crystal & symmetry & case & method & remark & result \\
\hline
alpha-quartz silicon dioxide & - & vacancy-hafnium pair (VO–HfSi), charge 0, atom: Hf with 3 O at 1.90 to 1.92 Å, part of the defect & DFT (r2SCAN) & the vacancy's electrons may be shared out unevenly & Bader charge of Hf (ground state) 2.37 e \\
zinc-blende GaP & F-43m & vacancy of P, charge -1, atom: Ga with 3 P at 2.38 to 2.58 Å and 1 Ga at 2.77 Å, 2.0 Å from the defect & HSE06 ΔSCF on r²SCAN geometries & such values missed their lab check, which had only other elements & core-level Ga 2p binding-energy shift (relative to the perfect crystal) -0.54 eV \\
clean (100) facet of the cubic polymorph of TaN (distorted structure) & - & N atom (in N2; bonded to N, and to Ta of the surface) of reacted N2O (split into N2 (on Ta) and O (on Ta)), adsorbed at a surface density of 0.65 × 10¹⁴ per cm² & RPBE ΔSCF on r²SCAN+rVV10 geometries & not checked against measurements; the thin slab distorts; the surface is metastable, as it has a lower form; the slab is probably too thin, so it may be 0.4 eV off; other products may be lower & core-level N 1s binding-energy shift (relative to N bonded to N in gaseous N2O, after adding the adsorbate-free surface's work function) -5.11 eV \\
Rh(111) with adsorbed HCl and no other surface species or termination layer & - & undissociated, 1.01 molecules/nm² & vdW-DF2 & the same calculation in r2SCAN+rVV10 missed its lab check; at best metastable, as a reacted form is lower in r2SCAN+rVV10 & adsorption energy (negative if bound) -0.20 eV \\